{"formula": "GaAl2PAs2", "sg": "P3m1, #156", "xc": "HSE", "computed minimum direct band gap [eV]": 2.279}
{"formula": "intermetallic Pd3In", "sg": "Pm-3m, #221", "xc": "r2SCAN+D3(BJ)-ATM", "volume [A^3/atom]": 15.8}
{"formula": "L10 MnNi", "sg": "P4/mmm", "xc": "GGA-PBEsol", "remark": "doubtful: it relaxed to a cell whose proportions differ from the given one's by over 8%", "net spin moment [μ_B/atom]": 0.00}
{"formula": "CdZn5S4Se2", "sg": "P3m1, #156", "case": "+3.38% shear, axes [11-20] and [1-100]", "xc": "HSE", "remark": "without LO-TO splitting", "ω_max(Γ) [1/cm]": 333}
{"formula": "ordered HgS0.8Se0.2", "sg": "R3m, #160", "xc": "Stillinger-Weber (force field)", "G_VRH [GPa]": 22.96, "isotropic Young's modulus in the Voigt–Reuss–Hill (VRH) scheme [GPa]": 61.60, "single-crystal elastic constant C11 [GPa]": 98.54, "single-crystal elastic constant C12 [GPa]": 49.87, "single-crystal elastic constant C13 [GPa]": 46.10, "single-crystal elastic constant C33 [GPa]": 101.7}
{"formula": "cesium lutetium oxide CsLuO2", "sg": "P6_3/mmc, #194", "xc": "r²SCAN", "static dielectric constant": 16.8}
{"formula": "cesium sodium mercury sulfide CsNaHgS2", "sg": "I-4m2, #119", "xc": "r²SCAN", "remark": "without LO-TO splitting", "ω_max(Γ) [1/cm]": 276}
{"formula": "intermetallic NbPd4", "sg": "I4/m, #87", "xc": "PET-OMat-S (machine-learned potential)", "bulk modulus B0 [GPa]": 186}
{"formula": "ordered K0.75Rb0.25ClF", "sg": "Amm2, #38", "xc": "HSE03", "bulk modulus B0 [GPa]": 20}
{"formula": "niobium molybdenum aluminum carbide Nb3Mo3Al2C4", "sg": "P3m1, #156", "xc": "GGA-PBEsol", "volume [A^3/atom]": 12.7}
{"formula": "Bi3O4Br", "sg": "P4/mmm, #123", "xc": "GGA-PBEsol", "remark": "without LO-TO splitting", "ω_max(Γ) [1/cm]": 489}
{"formula": "intermetallic HfIr7", "sg": "Fm-3m, #225", "xc": "rVV10", "formation enthalpy [eV/atom]": -0.37}
{"formula": "intermetallic NbIrCo2", "sg": "P4/mmm, #123", "xc": "r2SCAN+rVV10", "formation enthalpy [eV/atom]": -0.20}
{"formula": "lanthanum copper silicide La2CuSi", "sg": "Amm2, #38", "xc": "GGA-PBEsol", "wavenumber of the lowest-lying optical phonon at the Brillouin zone centre (negative if imaginary) [1/cm]": 75.33}
{"formula": "Ge2As2O", "sg": "Cmc21", "xc": "GGA-PBEsol", "remark": "without LO-TO splitting", "ω_max(Γ) [1/cm]": 627}
{"formula": "TeS2", "sg": "R-3m, #166", "case": "(0001)-plane biaxial strain: -3%", "xc": "PET-OMAD-S+D3(BJ) (machine-learned potential)", "remark": "doubtful: it relaxed to a cell whose proportions differ from the given one's by over 8%; without LO-TO splitting", "ω_max(Γ) [1/cm]": 325}
{"formula": "MgInNO", "sg": "Pmc2_1, #26", "xc": "SevenNet-l3i5 (machine-learned potential)", "G_VRH [GPa]": 42.15, "isotropic Young's modulus in the Voigt–Reuss–Hill (VRH) scheme [GPa]": 111.2, "Poisson's ratio (Voigt–Reuss–Hill average)": 0.319, "vL (polycrystal) [km s⁻¹]": 5.718, "isotropic aggregate VS [km s⁻¹]": 2.949, "θD from the mean sound velocity [K]": 403.3}
{"formula": "niobium rhenium molybdenum selenide NbReMo2Se8", "sg": "Pmm2, #25", "xc": "r2SCAN+rVV10", "unit-cell parameter a [Å]": 3.370, "b-axis length [Å]": 12.70, "c-axis lattice parameter [Å]": 5.789, "D_calc [g cm⁻³]": 7.393, "average nearest-neighbour interatomic distance [Å]": 2.527, "minimum first-shell coordination distance d_min of Nb [Å]": 2.568}
{"formula": "zirconium aluminum gallium carbide Zr6AlGa2C3", "sg": "C2/m, #12", "xc": "optB88-vdW", "DOS within ~0.4 eV of EF [states/eV per atom]": 0.408}
{"formula": "NaMgZnBO3Br2", "sg": "R3, #146", "xc": "HSE", "wavenumber of the lowest-lying optical phonon at the Brillouin zone centre (negative if imaginary) [1/cm]": 37.24}
{"formula": "RbKZn2As2", "sg": "P-3m1", "xc": "revTPSS", "me* [m_0]": 0.06}
{"formula": "beryllium magnesium telluride BeMg3Te4", "sg": "I-42m, #121", "xc": "LDA", "ε∞ (isotropic average)": 6.121, "directionally averaged long-wavelength refractive index": 2.474, "Δn (ne − no)": -0.011}
{"formula": "V3Pd2", "sg": "I4/mmm", "xc": "r²SCAN", "volume [A^3/atom]": 13.9}
{"formula": "intermetallic BaCaCdAg", "sg": "Amm2, #38", "xc": "GGA-PBEsol", "DOS within ~0.2 eV of EF [states/eV per atom]": 0.759, "mean Fermi speed [10⁵ m/s]": 3.964, "G_VRH [GPa]": 10.65, "isotropic Young's modulus in the Voigt–Reuss–Hill (VRH) scheme [GPa]": 28.04, "intraband plasma frequency ωp (isotropic average) [eV]": 3.440, "direction-averaged ρλ [10⁻¹⁶ Ω m²]": 20.93}
{"formula": "intermetallic Ti4NbWAl6", "sg": "C2/m, #12", "xc": "PET-OMat-S (machine-learned potential)", "G_VRH [GPa]": 46.25, "isotropic Young's modulus in the Voigt–Reuss–Hill (VRH) scheme [GPa]": 123.7, "Poisson's ratio (Voigt–Reuss–Hill average)": 0.337, "vL (polycrystal) [km s⁻¹]": 5.897, "isotropic aggregate VS [km s⁻¹]": 2.925, "θD from the mean sound velocity [K]": 386.8}
{"formula": "BeSe", "sg": "P4/nmm", "case": "+1% uniaxial strain along [100], other dimensions held", "xc": "PET-OMAD-S+D3(BJ) (machine-learned potential)", "energy difference ΔE with respect to the unstrained lattice [meV/atom]": 0.725, "stress along the uniaxial loading direction (positive for tension) [GPa]": 1.356}
{"formula": "NiAu4Ag", "sg": "P4/mmm", "xc": "MACE-MPA-0 (machine-learned potential)", "wavenumber of the lowest-lying optical phonon at the Brillouin zone centre (negative if imaginary) [1/cm]": 42.19}
{"formula": "cesium scandium aluminum telluride Cs2ScAlTe4", "sg": "C2, #5", "xc": "PET-OMAD-S (machine-learned potential)", "volume [A^3/atom]": 41.1}
{"formula": "Sn2TiS3Se3", "sg": "P3m1, #156", "xc": "rVV10", "volume [A^3/atom]": 24.0}
{"formula": "calcium lead tin telluride CaPb2SnTe4", "sg": "P2/m, #10", "case": "uniaxial [001] strain of +2.4%", "xc": "GGA-PBEsol", "remark": "without LO-TO splitting", "ω_max(Γ) [1/cm]": 170}
{"formula": "intermetallic AuCu4", "sg": "I4/mmm, #139", "xc": "PET-MAD-S 1.6 (machine-learned potential)", "wavenumber of the lowest-lying optical phonon at the Brillouin zone centre (negative if imaginary) [1/cm]": 106.4}
{"formula": "Al2O3", "sg": "R3m", "case": "+1.5% biaxial strain in the (0001) plane", "xc": "r²SCAN", "wavenumber of the lowest-lying optical phonon at the Brillouin zone centre (negative if imaginary) [1/cm]": 229.9, "lattice thermal conductivity at room temperature, averaged over x, y and z [W m⁻¹ K⁻¹]": 16.77, "lattice thermal conductivity perpendicular to the c axis at room temperature [W m⁻¹ K⁻¹]": 16.45, "κL,c(300 K) [W m⁻¹ K⁻¹]": 17.41, "isotopically pure lattice thermal conductivity κ_pure at room temperature, averaged over x, y and z [W m⁻¹ K⁻¹]": 16.78, "experimental value": "unstrained Al2O3 (corundum, R-3c): thermal conductivity 0.3 W/(cm K) (in the basal plane, 298 K); unstrained Al2O3 (sapphire (α), R-3c): thermal conductivity 30 W/(m K) (300 K); unstrained Al2O3 (sapphire, R-3c): thermal conductivity 0.42 W/(cm K), or 42 W/(m K) (single crystal, along c)"}